Calculated properties

crystal, case, method, remark, anharmonic wavenumber ν̃_anh (Morse approximation) [cm^-1]
amorphous SiO2 with 4.1 OH per nm², "band of the O-H stretch of weakly hydrogen-bonded OH bonded to Si (2 modes per cell) at the reacting site before the step O-H* + O-HfBr3* → (O)2HfBr2* + HBr (earlier: HfBr4 binds at O-H and loses Br as HBr), 1.5 nm² cell", r2SCAN+rVV10, "such values missed their lab check in r2SCAN+rVV10; one small patch, and a learned potential made the glass; rough for a hydrogen-bonded group", 3504